Computed values

With DFT-PBEsol, we obtain for As substituting for P (site 3 of 3) in La2Pd3AgP4 (P-4m2) (12.5% As) an electronic density of states near the Fermi level (within about 0.4 eV) of 0.315 states/eV per atom. Calculations on MgPd2 (Pnma) with LDA (VWN) yield an electronic density of states near the Fermi level (within about 0.4 eV) of 0.384 states/eV per atom. With DFT-r2SCAN, we obtain for Ni9CuSi2 (#123) an electronic density of states near the Fermi level (within about 0.4 eV) of 0.774 states/eV per atom, an electron spin polarization in an energy window around E_F of -46.20 % and a largest local spin magnetic moment μ_spin of 0.602 μB. With MS-B86bl, we obtain for the W_Ti defect in TiFe4Au (#216) (1-in-4 replacement) (remark: doubtful) an electronic density of states near the Fermi level (within about 0.4 eV) of 0.825 states/eV per atom, an electron spin polarization in an energy window around E_F of -35.91 %, a net spin magnetic moment per cell of 32.37 μB and a largest local spin magnetic moment μ_spin of 2.417 μB. Calculations on the Cu_Ag defect (next to 2 Ag, 6 Al, 2 Mo and 2 Nb) in NbMoAg2Al4 (#25) (1-in-8 replacement) with DFT-r2SCAN yield an electronic density of states near the Fermi level (within about 0.4 eV) of 0.622 states/eV per atom. With rVV10, we obtain for the neutral V_F defect in Li2WF6 (#162) (27 atoms per supercell) an electronic density of states near the Fermi level (within about 0.4 eV) of 0.894 states/eV per atom. Calculations on a neutral Mg-on-Au antisite (site 1 of 4) in Mg2MnAu9 (P4/mmm) (24-atom cell) with HISS (remark: doubtful) yield an electronic density of states near the Fermi level (within about 0.4 eV) of 0.216 states/eV per atom. With DFT-PBEsol, we obtain for the neutral V_Mn defect in WMn2Ga (#225) (32 atoms per supercell) an electronic density of states near the Fermi level (within about 0.4 eV) of 0.825 states/eV per atom, an electron spin polarization in an energy window around E_F of -46.61 %, a net spin magnetic moment per cell of 7.914 μB and a largest local spin magnetic moment μ_spin of 1.470 μB.